Formula & Symmetry & Functional & Longitudinal wave speed c$_{L}$ in a polycrystal [km/s] & Polycrystalline shear wave velocity [km/s] & Elastic Debye temperature θ$_{D}$ [K] \\
\hline
ordered Zr$_{0.75}$Ti$_{0.25}$N & Pm-3m & DFT (PBEsol) & 8.445 & 4.906 & 722.4 \\